Substitutional tantalum on the hafnium site (TaHf) in ordered Hf0.5Zr0.5O2 [Pc, no. 7] (polar orthorhombic phase, Hf and Zr in alternate (001) planes, charge -2, spin 1/2, about C1 symmetry, nucleus: Ta with 6 O at 2.06 to 2.36 Å, part of the defect and with the most spin) was studied in r²SCAN on HSE06 geometries (remark: this charge is never the stable one), where its net spin on the atom (in its Voronoi cell) equals 0.572 electrons.
The bound P–vacancy pair, with the vacancy on the Zr site, in Si2Zr [Cmcm, no. 63] (P coordinated by 2 Si and 5 Zr, one Si displaced from its own site onto the Zr sublattice, vacancy formation energy included, P referenced to P2 gas and removed Zr to elemental Zr) was studied in RPBE on rescaled r²SCAN geometries (remark: not checked against measurements), where its solution energy (without zero-point energy) equals 3.19 eV and its solution energy (with zero-point energy from r2SCAN) equals 3.22 eV.
an interstitial N2 molecule in amorphous In-Ga-Zn oxide (In:Ga:Zn = 1:2:1) was studied in HSE06 hybrid DFT (remark: a learned potential made the glass; not checked against measurements; a lower hop is often missed; one hop doesn't show how mobile it is), where its standard deviation over sites beside voids of the lowest single-hop barrier (charge 0, N2 moves to another place) equals 0.91 eV.
the reaction CH3N(CH3)CH2CH* → N(CH3)2* + CH2CH* on Ni/Si-terminated NiSi(010) (axes b < a < c) was studied in rev-vdW-DF2 (remark: this method missed its lab check), where its activation barrier from the adsorbed reactant equals 0.90 eV.
Within HSE06 on r²SCAN geometries, an O atom (neighbours Ga at 1.81 Å (which has 4 O), Ga at 1.86 Å (4 O); 3.0 Å from the defect) at interstitial H (charge -1; as H on metal; nearest metals In at 1.8 Å, Zn at 1.9 Å, Ga at 2.3 Å, In at 2.6 Å and In at 3.5 Å) in a-InGaZnO (In:Ga:Zn = 2:3:1) (remark: such values missed their lab check; a learned potential made the glass; usually not the lowest form at this charge; includes a lasting rearrangement of the glass) is found to have a quadrupole coupling C_Q of ¹⁷O of -4.41 MHz and a field-gradient asymmetry η of 0.83.
Mn on Zn's site in ZnInGaO4 [R3m] (ordered model, charge +3, 2 unpaired electrons, no free-carrier scattering, averaged over directions) was studied in PBEsol (partly with r²SCAN force constants) + T-matrix and Boltzmann transport (remark: the same calculation in r2SCAN missed its lab check on dopants that give free carriers; the defect's scattering is probably a little low; leaves out scattering by the defect's spin or reorientation; the real, disordered material conducts heat much less well), where its lattice thermal conductivity at 300 K (1e17 defects/cm³) equals 22.7 W/(m K), its lattice thermal conductivity at 300 K (1e18 defects/cm³) equals 22.6 W/(m K), its lattice thermal conductivity at 300 K (1e19 defects/cm³) equals 21.3 W/(m K), its lattice thermal conductivity at 300 K (1e20 defects/cm³) equals 15.9 W/(m K) and its lattice thermal conductivity at 300 K (1e21 defects/cm³) equals 8.74 W/(m K).
Be on Ga's site next to a vacancy of O in β-Ga2O3 [C2/m] (charge -1, on the O site with 3 Ga at 1.84 to 1.94 Å and the Ga site with 6 O at 1.94 to 2.07 Å, atom: Ga with 3 O at 1.90 to 1.95 Å and 1 Ga at 2.43 Å, 1.6 Å from the defect) was studied in r2SCAN meta-GGA (remark: the vacancy's electrons may be shared out unevenly), where its Bader charge of Ga (ground state) equals 1.31 e and its change in the Bader charge of Ga (from the perfect crystal) equals -0.60 e.
Within r²SCAN+rVV10, a shorted metal-ferroelectric-metal structure of Pca2_1 ZrO2(001) with Mo(110) as top and bottom electrodes (8 cation planes thick, bcc Mo strained to fit the film, abrupt single-domain model, polarization counted from cubic fluorite, with 1/2 O removed for each outermost cation at its top interface, at the bottom electrode) (remark: this method missed its lab check; includes any change in the interface's bonding) is found to have a change in the electron barrier on polarization switching (pointing away from the electrode minus toward it) of -0.02 eV and an effective screening length of -0.002 Å.
Substitutional silver on the silicon site (AgSi) in quartz (O2Si) [P3221, no. 154] (total spin moment of 2 μB in the +1 charge state and 1 μB in the 0 charge state) was studied in HISS (remark: the same atoms are lower as another defect; this method missed its lab check), where its transition level above valence band (+1/0) equals 1.28 eV and its transition level below conduction band (+1/0) equals 7.70 eV.
Within DD-PBE0 on HSE06 geometries, the sulfur-fluorine pair (S_O–F_i) in monoclinic HfO2 [P21/c, no. 14] (charge 0, spin 1/2, on the O site with 3 Hf at a mean 2.08 Å, about C1 symmetry, nucleus: F with 3 Hf at 2.24 to 2.52 Å, 4 O at 2.38 to 2.55 Å and 1 S at 2.54 Å, part of the defect, 2.54 Å from the atom with the most spin) (remark: this charge is never the stable one) is found to have an isotropic ¹⁹F hyperfine coupling a of 25.3 MHz, an axial ¹⁹F hyperfine coupling b (A∥ = a + 2b) of 24.2 MHz and a net spin on the atom (in its Voronoi cell) of 0.017 electrons.
Within PBEsol on r²SCAN geometries, interstitial V in Ta5N6 [P63/mcm] (remark: not checked against measurements) is found to have a solution energy (against bulk V) of 0.99 eV.
Within DD-r²SCAN, substitutional tungsten on the aluminum site (WAl) in alpha-Al2O3 (total spin moment of 0 μB in the +3 charge state and 1 μB in the +2 charge state) (remark: a lower state was found) is found to have a transition level above valence band (+3/+2) of 3.09 eV and a transition level below conduction band (+3/+2) of 7.06 eV.
the reaction chd* → cyclo[CH2CHCHCHCHCH]* + H* on Ru(0001) precovered with 1.3 dmpd per nm² (1.59 nm² cell, chd: 1,3-cyclohexadiene, dmpd: 2,4-dimethylpentadienyl) was studied in rev-vdW-DF2 (remark: this method missed its lab check on clean surfaces' barriers; the clean surface's cell may differ in width), where its energy of the transition state less that on the clean surface, both relative to the gas equals 0.48 eV.
Within rev-vdW-DF2, the reaction Mo(PhEt)2* + O* → Mo(PhEt)* + cyclo[C(CH2CH3)CHCH(O)CHCHCH]* on Mo(111) (PhEt: ethylbenzene) (remark: this method puts whole depositions too far uphill; an adsorbate's ring lies on the surface, and has nearly left its metal) is found to have a reaction energy (each species adsorbed separately) of -1.99 eV.
The reaction O-H* + WF6 → O-WF5* + HF (first ligand exchange) on OH-covered bixbyite In2O3(111), bridging OH site density 3.4 per nm² (surface cell area 1.78 nm²) was studied in HSE06-D3(BJ)//r²SCAN+rVV10 (remark: r2SCAN+rVV10 missed its lab check on barriers; other bonds change too), where its activation barrier (from the adsorbed state) equals 0.75 eV, its transition-state energy (relative to the separated reactants) equals -1.45 eV, its reverse barrier (from the adsorbed products) equals 0.80 eV and its overall barrier (largest rise from any state to a later one, desorption included) equals 0.95 eV.
the gas-phase ligand exchange MoO2(acac)2 + SiH2Cl2 → MoO2(acac)Cl + SiH2ClOC(CH3)(CHC(CH3)(O)) (acac: acetylacetonate) was studied in ωB97X-D3(BJ), where its Mo-O distance (reacting bond in the first reactant) equals 2.00 Å, its Mo-O Mayer bond order (reacting bond in the first reactant) equals 0.95, its Hirshfeld charge on the Mo in the first reactant equals 0.93 e, its Si-Cl distance (reacting bond in the second reactant) equals 2.04 Å, its Si-Cl Mayer bond order (reacting bond in the second reactant) equals 1.18 and its Hirshfeld charge on the Si in the second reactant equals 0.35 e.
Within HSE06 hybrid DFT, substitutional scandium on the titanium site (ScTi) in anatase O2Ti [I41/amd, no. 141] (total spin moment of 0 μB in the +1 charge state and 1 μB in the 0 charge state) (remark: the same atoms are lower as another defect; the spin is unsure; may be a broken-symmetry spin state; the host also self-traps holes; such energies were too low in their lab check) is found to have a vertical photoionization energy (hole release from charge +1) of 2.16 eV.
Within LAK on r²SCAN geometries, an O atom (bonded to 2 Ga and 1 Zn; 3.37 Å from the defect) at an O vacancy holding one H (charge -1; as H on metal; the missing O was bonded to 1 In, 2 Ga and 1 Zn; nearest metals Ga at 1.8 Å, In at 1.9 Å, Ga at 2.3 Å, Zn at 2.3 Å and Ga at 3.5 Å) in amorphous In-Ga-Zn oxide (In:Ga:Zn = 3:2:1) (remark: such values missed their lab check; a learned potential made the glass; metals trap two of the electrons, and in HSE06 such forms are almost never as stable as charge +1) is found to have a quadrupole coupling C_Q of ¹⁷O of 4.28 MHz.
Within harmonic transition-state theory on r²SCAN+rVV10//rev-vdW-DF2, CH3OH* dissociation to CH2OH* and H* on the Ir(211) surface with 1.6 preadsorbed EtCp ligands per nm² (1.82 nm² surface supercell) (remark: the same calculation in rev-vdW-DF2 missed its lab check on clean surfaces' barriers; the barrier may be too high, as the path starts above the reactants' lowest state; any barrier to entering the layer is left out) is found to have a log10 of the reaction probability per collision from the gas (300 °C, if the layer doesn't block it) of 0.0.
An O atom (bonded to 1 Ga and 3 Zn; 3.41 Å from the defect) at an O vacancy (charge +2; the missing O was bonded to 1 Ga and 2 Zn; nearest metals Zn at 1.8 Å, Ga at 1.9 Å, Zn at 2.2 Å, Ga at 3.1 Å and Zn at 3.4 Å) in a-GaZnO (Ga:Zn = 1:2) was studied in r2SCAN meta-GGA (remark: such values missed their lab check; a learned potential made the glass; includes a lasting rearrangement of the glass), where its quadrupole coupling C_Q of ¹⁷O equals 3.19 MHz and its field-gradient asymmetry η equals 0.61.
A surface Rh atom (bonded to 9 Rh, and to F of the adsorbate; level with the adsorbate-free surface's top heavy atom; one of 5 alike) beside the adsorbed product of the step WF6 → WF5* + F* on pristine Rh(111) (coverage = 1.01/nm2) was studied in PBEsol ΔSCF on r²SCAN+rVV10 geometries (remark: its lab check passed, but had no case like this; the product may have lower forms), where its core-level Rh 3d5/2 binding energy (from the Fermi level, calibrated to one measured line) equals 306.86 eV and its core-level Rh 3d5/2 binding-energy shift (relative to the substrate's own line) equals -0.36 eV.
Within HSE06 ΔSCF, an O atom (bonded to 4 Al at 1.75 to 2.23 Å; 2.5 Å from the defect's centre; 3.3 Å into the amorphous Al2O3 from the interface) at interstitial O (charge -2; 1.8 Å into the amorphous Al2O3 from the interface) in a stack of a-Al2O3/a-InGaZnO4 stack (remark: atoms' shifts narrowly missed their lab check; one small model of the interface; includes a wider rearrangement of the stack; atoms move off their sites) is found to have a core-level O 1s binding-energy shift (relative to the same atom without the defect) of -0.39 eV.
Substitutional zinc on the nitrogen site (ZnN) in MoN [Pnma, no. 62] was studied in r2SCAN meta-GGA, where its Bader charge of Zn equals -0.44 e, its magnetic moment of Zn equals 0 μB, its relaxation volume equals 10.0 Å³, its shortest Zn-Mo distance equals 2.36 Å and its shortest Zn-N distance equals 2.84 Å.
Within GGA-PBEsol, Sn migration by the interstitial mechanism in BN [F-43m] (path: the lowest for long-range travel, charge +2) (remark: a rival form or path lies close; not checked against measurements) is found to have a lowest principal value of the saddle's elastic dipole less the ground state's orientation average (positive if it expands the crystal) of -34.3 eV, a middle principal value of the saddle's elastic dipole less the ground state's orientation average (positive if it expands the crystal) of 6.7 eV and a highest principal value of the saddle's elastic dipole less the ground state's orientation average (positive if it expands the crystal) of 39.6 eV.
Within LC-ωPBE-D3(BJ)/SMD//B3LYP-D4, HF2⁻-mediated Si–O bond scission in aqueous SiH(CH3)2-OSiH3 (a molecular model of a silylated oxide or low-dielectric-constant film) (associative attack at 1 molar etchant, with 3 more water molecules included explicitly) (remark: this method missed its lab check) is found to have a Gibbs energy barrier at 25 °C (largest rise from the reactants or any minimum reached first) of 82.6 kJ/mol and a log10 of the Eyring rate per bond in s⁻¹ (25 °C, 1 mol/L of etchant) of -1.7.
A Ga atom (bonded to 4 O; 3.46 Å from the defect) at interstitial H (charge -1; as H on metal; nearest metals In at 1.8 Å, Ga at 1.9 Å, Ga at 2.7 Å, Ga at 3.2 Å and In at 3.2 Å) in a-InGaZnO (In:Ga:Zn = 2:1:1) was studied in LAK on r²SCAN geometries (remark: such values missed their lab check; a learned potential made the glass; the structure isn't a minimum in HSE06; usually not the lowest form at this charge; includes a lasting rearrangement of the glass; the sign means little, as η is near 1), where its quadrupole coupling C_Q of ⁷¹Ga equals -21.5 MHz.
Within CCSD(T) with measured sublimation enthalpies and rev-vdW-DF2's formation energy of the solid, the reaction 2 Ti(N(CH3)2)2Cl2(g) + 2 SiH4(g) → TiSi2(s) + TiCl4(g) + 4 CH3NCH2(g) + 6 H2(g) is found to have a reaction enthalpy at 298 K of 4.79 eV.
Interstitial nitrogen diffusion in Mo3Si [Pm-3n, no. 223] (at the top of the highest barrier on the 3D diffusion pathway, 1 Si and 3 Mo neighboring N) was studied in r2SCAN meta-GGA, where its Bader charge of N equals -1.62 e and its Bader volume of N equals 9.1 Å³.
The reaction Si-O + HBr → Si-Br + H-O of one molecule with one Si-O bond in BPSG with an atomic ratio B:P:Si = 3:2:14 (modeled as Si28B6P4O75) (at one typical 1.61 Å bond of the attacked SiO4 unit, leaving O shared by 2 Si with a bond angle of 150°, molecule adjacent prior to reaction) was studied in r²SCAN+rVV10 (remark: the glass is a bond-switching model), where its Bader charge of the attacked Si equals 3.27 e, its Bader charge of the leaving O equals -1.63 e, its Bader charge of the molecule's Br equals -0.17 e and its Bader charge of the transferred H equals 0.18 e.
Within HISS, substitutional aluminum (Al_Ga) near the interface in an amorphous HfO2-on-InGa3Zn2O8 stack, both layers amorphous (0.6 Å deep in the a-InGa3Zn2O8 layer measured from interface 2, bonded to 4 O) (remark: one site in one model; shallow levels aren't counted) is found to have a stable charge across the gap of amorphous InGa3Zn2O8 of 0.00 e.
HfS2 (P-3m1) with P on 2.08% of the S sites (6.2×10²⁰ cm⁻³) (bulk layered crystal, periodic array of neutral dopants, at the undoped r2SCAN+rVV10 lattice, no spin-orbit coupling) was studied in r²SCAN on r²SCAN+rVV10 geometries (remark: not checked against measurements; the valence band edge is ill-defined), where its calculated mean energy of the minority-spin impurity band in the gap (above the valence band edge) equals 0.50 eV, its calculated bottom of the minority-spin impurity band in the gap (above the valence band edge) equals 0.43 eV, its calculated top of the minority-spin impurity band in the gap (above the valence band edge) equals 0.56 eV, its filling of the minority-spin impurity band in the gap equals 0.0 %, its share on P of the minority-spin impurity band in the gap equals 33 % and its share on P's neighbors of the minority-spin impurity band in the gap equals 20 %.
a single Co adatom on one layer of pseudomorphic Ru on Pt(111) was studied in RPBE (remark: the same calculation in r2SCAN+rVV10 missed its lab check on metal adatoms; the added element's arrangement is assumed), where its adsorption energy from the free atom (negative if bound) equals -4.249 eV.